Calculated properties

LAK + Landauer transport run on Ni solute at the fcc Cu Σ3 (111)[11̄0] STGB (coherent twin), substituting for Cu, 3.01 solute atoms per nm² (remark: the same calculation in r2SCAN missed its lab check on pure metals' clean boundaries; the solute hardly binds there; the solute's site lies off the boundary plane; may not be converged) finished: solute contribution to the specific grain boundary resistance = 0.0701 fΩ m², RA product = 0.0958 fΩ m², 1 − T̄ (T̄ = mean electron transmission probability) = 9.65 %, Landauer conductance per unit area = 1.008 ×10¹⁵ S/m²